DFT results

vdW-DF-cx gives monoclinic AsITe (Cm, #8) (Pm order with 50% unlike pairs) (remark: doubtful: it includes the strain energy of another functional's geometry) a relative energy E$_{rel}$ (reference: P21/m ordering) of -10.30 meV atom⁻¹.
r²SCAN-L predicts that rhombohedral CdSSnTe (R3m, #160) (remark: doubtful: it includes the strain energy of another functional's geometry) has a relative energy E$_{rel}$ (reference: P21/m ordering) of -0.116 meV atom⁻¹.
PET-OMat-S (machine-learned potential) gives ScBiS3 (P-1) (P-1 order with 58% unlike pairs) a relative energy E$_{rel}$ (reference: P21/m ordering) of 14.49 meV atom⁻¹.
rVV10 gives AgNCO (Cm) a relative energy E$_{rel}$ (reference: P21/m ordering) of 37.79 meV atom⁻¹.
HSE06 predicts that monoclinic AsSbTe$_{3}$ (Pm, #6) (Pm order with 50% unlike pairs) (remark: doubtful: it includes the strain energy of another functional's geometry) has a relative energy E$_{rel}$ (reference: P21/m ordering) of -3.944 meV atom⁻¹.
r²SCAN+rVV10 predicts that Mo2SSe3 (Cm) (remark: doubtful: it includes the strain energy of another functional's geometry) has a relative energy E$_{rel}$ (reference: P21/m ordering) of 3.746 meV atom⁻¹.
r²SCAN+D3(BJ) predicts that monoclinic ClSbSe (Pm, #6) (remark: doubtful: it includes the strain energy of another functional's geometry) has a relative energy E$_{rel}$ (reference: P21/m ordering) of 139.7 meV atom⁻¹.
BEEF-vdW predicts that monoclinic PSnTe$_{3}$ (Pm, #6) (Pm order with 50% unlike pairs) (remark: doubtful: it includes the strain energy of another functional's geometry) has a relative energy E$_{rel}$ (reference: P21/m ordering) of 2.638 meV atom⁻¹.
rev-vdW-DF2 gives Sc3AlN4 (C2/m) (remark: doubtful: it includes the strain energy of another functional's geometry) a relative energy E$_{rel}$ (reference: P21/m ordering) of 12.81 meV atom⁻¹.